Simulation summary

compound  space group  theory  result  expt.
tetragonal CrNb12O8  P4/mmm  r2SCAN  crystal density 7.41 g cm⁻³; cohesive energy per atom 6.50 eV per atom; DOS(EF) 0.471 per eV per atom  -
cubic In3As5O12  I-43m  r²SCAN+rVV10  crystal density 5.64 g cm⁻³; energy relative to competing phases 8 meV per atom; cohesive energy per atom 4.39 eV per atom  -
MnCoSi2  P21  r2SCAN  crystal density 6.35 g cm⁻³; energy relative to competing phases 51 meV per atom; cohesive energy per atom 4.69 eV per atom; DOS(EF) 0.30 per eV per atom  -
Cu2HfO4  P21/c  r2SCAN  crystal density 7.87 g cm⁻³; energy relative to competing phases 58 meV per atom; cohesive energy per atom 5.66 eV per atom  -
BaMgMoO5  C2/m  r2SCAN  crystal density 4.43 g cm⁻³; energy relative to competing phases 86 meV per atom; cohesive energy per atom 5.68 eV per atom  -
monoclinic Ba6Si2OS  C2/m  r²SCAN+rVV10  crystal density 4.54 g cm⁻³; energy relative to competing phases 147 meV per atom; cohesive energy per atom 4.10 eV per atom; DOS(EF) 0.13 per eV per atom  -
orthorhombic MnInGaAlO6  Pna2_1  r2SCAN  crystal density 5.56 g cm⁻³; energy relative to competing phases 46 meV per atom; cohesive energy per atom 5.20 eV per atom  -
monoclinic PdSi6  P2_1/m  r2SCAN  crystal density 3.44 g cm⁻³; energy relative to competing phases 73 meV per atom; cohesive energy per atom 4.66 eV per atom; DOS(EF) 0.12 per eV per atom  -
rhombohedral Rh2Si3Bi  R-3m  r2SCAN  crystal density 7.67 g cm⁻³; energy relative to competing phases 371 meV per atom; cohesive energy per atom 4.73 eV per atom; DOS(EF) 0.37 per eV per atom  -
hexagonal TiMo3B8  P6/mmm  r2SCAN  crystal density 6.75 g cm⁻³; energy relative to competing phases 110 meV per atom; cohesive energy per atom 6.43 eV per atom; DOS(EF) 0.36 per eV per atom  -
MnP-type FeP  Pnma  r2SCAN  crystal density 6.36 g cm⁻³; energy relative to competing phases -74 meV per atom; cohesive energy per atom 4.47 eV per atom; DOS(EF) 0.10 per eV per atom  density 6.07 g/cm³ (MnP type, 298 K)
hexagonal Nb8Si  P-62m  r2SCAN  crystal density 8.03 g cm⁻³; energy relative to competing phases 298 meV per atom; cohesive energy per atom 6.16 eV per atom; DOS(EF) 0.79 per eV per atom  -
hexagonal LaNi3Au2  P6/mmm  PBEsol  crystal density 11.91 g cm⁻³; energy relative to competing phases 53 meV per atom; DOS(EF) 0.75 per eV per atom  -
tetragonal CuHfF2  P4/mmm  r2SCAN  crystal density 7.74 g cm⁻³; energy relative to competing phases 415 meV per atom; cohesive energy per atom 5.20 eV per atom; DOS(EF) 0.15 per eV per atom  -
monoclinic AlPO4  C2  r²SCAN+rVV10  crystal density 2.10 g cm⁻³; energy relative to competing phases 37 meV per atom; cohesive energy per atom 5.97 eV per atom  AlPO4 (berlinite, P3121): density 2.56 g/cm³
BaSrYTaO6  Pc  r2SCAN  crystal density 6.72 g cm⁻³; energy relative to competing phases 12 meV per atom; cohesive energy per atom 6.76 eV per atom  -